an extra Mo atom in porous organosilicate glass (SiCOH) with two methyl groups to three Si, charge 0, mean over cells' lowest sites | r²SCAN+rVV10 on r²SCAN geometries (remark: not checked against measurements; the glass is a bond-switching model) | heat of solution relative to bulk Mo 4.78 eV | solution energy relative to a free Mo atom -1.21 eV
Ni2Si (nickel silicide) (space group Pnma), oxygen trapped by the nickel vacancy, energetically preferred Ni site, O adjacent to 2 Si and 2 Ni, includes forming the vacancy, O2 gas as the oxygen source, removed atom going to pure nickel | r²SCAN+rVV10 on rescaled r²SCAN geometries (remark: not checked against measurements) | solution energy without ZPE correction 0.11 eV | energy of solution corrected for zero-point vibrations using r2SCAN frequencies 0.14 eV
TiSi2 (titanium silicide) (space group Fddd), Ta-on-Ti substitution, element-rich limits at μ_i = μ_i(pure element) or where a vacancy formation energy reaches zero, other compounds neglected | optB86b-vdW on r²SCAN geometries (remark: not checked against measurements) | solution energy of Ta under Ti-rich conditions, relative to bulk Ta 0.19 eV | solution energy of Ta under Si-rich conditions, relative to bulk Ta -1.46 eV
isolated K atom dissolved interstitially in a-C:H (H atomic fraction 36%), charge 0 e, most stable site in each amorphous cell, cell-averaged | DD-PBE0 on r²SCAN geometries (remark: not checked against measurements; the glass is a bond-switching model; the glass settled further in some cells; charge or spin leaves the guest in some cells) | solution energy relative to a free K atom -0.33 eV
CuAl2 (space group I4/mcm), interstitial C, most stable site, C next to 4 Al, C taken from CH4 with release of H2 | r²SCAN+rVV10 on rescaled r²SCAN geometries (remark: not checked against measurements) | solution energy without ZPE correction 2.37 eV | energy of solution corrected for zero-point vibrations using r2SCAN frequencies 1.81 eV
organosilicate glass (SiCOH) with CH3/Si = 1/3 (Si30C10O55H30 model), one HF molecule, most stable location in one simulation box, center-to-nearest-atom distance in undisturbed glass: 2.27 Å, shortest contact: H···O 1.67 Å | rev-vdW-DF2 on r²SCAN+rVV10 geometries (remark: not checked against measurements; the glass is a bond-switching model) | E(host + dissolved gas) − E(host) − E(free gas) -0.45 eV
porous low-k organosilicate glass (SiCOH) with two methyl groups per three Si atoms (simulated as Si27C18O45H54), one CO molecule, most stable location in one simulation box, center-to-nearest-atom distance in undisturbed glass: 3.28 Å, shortest contact: C···H 3.03 Å | rev-vdW-DF2 on r²SCAN+rVV10 geometries (remark: not checked against measurements; the glass is a bond-switching model) | E(host + dissolved gas) − E(host) − E(free gas) -0.23 eV
CoSi2 (space group Fm-3m), Li on Co's site | optB86b-vdW on r²SCAN geometries (remark: not checked against measurements) | solution energy of Li relative to bulk Li and bulk Co 2.32 eV
Cu (space group Fm-3m), F bound to a monovacancy, fluorine uptake from HF with H2 evolution, at a site bordered by 12 Cu, counting the cost of creating the vacancy | r²SCAN+rVV10 on rescaled r²SCAN geometries (remark: not checked against measurements) | solution energy without ZPE correction 2.09 eV
MoC (space group P-6m2), H trapped at a vacancy of C, H next to 6 Mo and 8 C, including the vacancy's formation, H taken from H2 gas, removed C referred to the pure element | r²SCAN+rVV10 on rescaled r²SCAN geometries (remark: not checked against measurements) | solution energy without ZPE correction 2.06 eV | energy of solution corrected for zero-point vibrations using r2SCAN frequencies 2.05 eV
Al3Sc (space group Pm-3m), Ir on Al's site | RPBE on r²SCAN geometries (remark: not checked against measurements) | solution energy of Ir relative to bulk Ir and bulk Al -1.26 eV
Ru-Al compound RuAl (space group Pm-3m), Pd-on-Al substitution, element-rich limits at μ_i = μ_i(pure element) or where a vacancy formation energy reaches zero, other compounds neglected | RPBE on r²SCAN geometries (remark: not checked against measurements) | solution energy of Pd under Ru-rich conditions, relative to bulk Pd 0.91 eV | solution energy of Pd under Al-rich conditions, relative to bulk Pd 2.18 eV
TiB2 (space group P6/mmm), Ru on B's site, rich limits set by the pure elements or spontaneous vacancies, ignoring other compounds | RPBE on r²SCAN geometries (remark: not checked against measurements; may not be converged with the cell's size) | solution energy of Ru under Ti-rich conditions, relative to bulk Ru 5.52 eV | solution energy of Ru under B-rich conditions, relative to bulk Ru 7.07 eV
an extra Ru atom in hydrogenated amorphous silicon nitride (SiN:H) with 20% H, charge +4, Fermi level at mid-gap, mean over cells' lowest sites | r²SCAN (remark: not checked against measurements; the glass is a bond-switching model; charge or spin leaves the guest in some cells; an electronic state is unsure) | heat of solution relative to bulk Ru 9.90 eV | solution energy relative to a free Ru atom 3.63 eV
excess Mo atom in non-crystalline AlN, total charge +4, E_F halfway between the band edges, sample mean over cells with the metal at each cell's lowest-energy site | r²SCAN+rVV10 on r²SCAN geometries (remark: not checked against measurements; a learned potential made the glass) | heat of solution relative to bulk Mo 5.53 eV | solution energy relative to a free Mo atom -0.46 eV
non-crystalline SiO2, one Xe atom, most stable location in one simulation box, center-to-nearest-atom distance in undisturbed glass: 3.63 Å, shortest contact: Xe···O 3.64 Å | r²SCAN+rVV10 (remark: not checked against measurements; a learned potential made the glass) | E(host + dissolved gas) − E(host) − E(free gas) -0.38 eV | change in zero-point energy on dissolution 0.00 eV
an extra Ga atom in amorphous TaN, relaxed from the largest voids, mean over sites | r²SCAN (remark: not checked against measurements; a learned potential made the glass; the glass settled further at some sites) | heat of solution relative to bulk Ga 1.29 eV
an extra Cu atom in amorphous Y2Si2O7, charge 0, mean over cells' lowest sites | DD-PBE0 on r²SCAN geometries (remark: not checked against measurements; a learned potential made the glass) | solution energy relative to a free Cu atom -0.27 eV
one additional Al atom in a low-density amorphous SiO2 network, charge 0 e, most stable site in each amorphous cell, cell-averaged | DD-PBE0 on r²SCAN geometries (remark: not checked against measurements; the glass is a bond-switching model) | solution energy relative to a free Al atom -1.46 eV
an extra Ru atom in amorphous Ta3N5, charge +3, Fermi level at mid-gap, mean over cells' lowest sites | DD-PBE0 on r²SCAN geometries (remark: not checked against measurements; a learned potential made the glass; the glass settled further in some cells) | solution energy relative to a free Ru atom -6.49 eV
MoSi2 (molybdenum silicide) (space group I4/mmm), Ru-on-Si substitution, element-rich limits at μ_i = μ_i(pure element) or where a vacancy formation energy reaches zero, other compounds neglected | optB86b-vdW on r²SCAN geometries (remark: not checked against measurements; may not be converged with the cell's size) | solution energy of Ru under Mo-rich conditions, relative to bulk Ru 2.62 eV | solution energy of Ru under Si-rich conditions, relative to bulk Ru 3.31 eV
Rh-Al compound RhAl (space group Pm-3m), nitrogen trapped by the aluminum vacancy, N coordination: 4 Al + 1 Rh, one Rh shifted from Rh site to Al site, includes vacancy creation, N source: NH3 (H2 evolved), reference for removed Al: pure element | PBEsol on rescaled r²SCAN geometries (remark: not checked against measurements) | solution energy without ZPE correction 5.75 eV | energy of solution corrected for zero-point vibrations using r2SCAN frequencies 5.34 eV
Si32C16O48H32 supercell representing OSG (SiCOH) with one CH2 bridge per three oxygen bridges, one H2 molecule, site of lowest insertion energy in one supercell, nearest atom of the unperturbed glass 2.84 Å from its center, tightest contact H–H 2.79 Å | rev-vdW-DF2 on r²SCAN+rVV10 geometries (remark: not checked against measurements; the glass is a bond-switching model) | E(host + dissolved gas) − E(host) − E(free gas) -0.11 eV
an extra Ru atom in amorphous SiBCN with 8% H, charge 0, mean over cells' lowest sites | r²SCAN+rVV10 on r²SCAN geometries (remark: not checked against measurements; the glass is a bond-switching model; the guest binds to a flaw of the glass in some cells; the glass settled further in some cells) | heat of solution relative to bulk Ru 0.83 eV | solution energy relative to a free Ru atom -5.84 eV